DFT results

Formula, System, Theory, Remark, Change in Gibbs energy on reaction at 25 °C [kJ mol⁻¹]
the aqueous reaction HF + Sn(OH)2(CH3)(OSn(OH)2(CH3)) → SnF(OH)2(CH3) + Sn(OH)3(CH3), "undissociated molecules at 1 mol/L in pure water, no explicit solvent", DLPNO-CCSD(T)/CBS//B3LYP-D4 plus ωB97M-V/SMD solvation, checked against only a few measurements; the continuum hydrates HF too weakly, -39.0